First-principles data

Compound & Space group & Case & Functional & Remark & Result \\
\hline
ZrO$_{2}$ & P4$_{2}$/nmc & $\mathrm{W_{i}}$ & r2SCAN meta-GGA & the spin is unsure; a lower state may be missing; this charge state isn't settled & local moment on the W atom (charge +5, in its PAW sphere) 0.62 μB \\
YAG (Y$_{3}$Al$_{5}$O$_{12}$) & - & $\mathrm{W_{Al}}$, at the 16a Wyckoff position with 6 O nearest neighbours, average distance 1.92 Å & r2SCAN meta-GGA & the spin is unsure & local moment on the W atom (charge +1, in its PAW sphere) 1.69 μB; local moment on the W atom (charge 0, in its PAW sphere) 2.50 μB; local moment on the W atom (charge -1, in its PAW sphere) 1.91 μB \\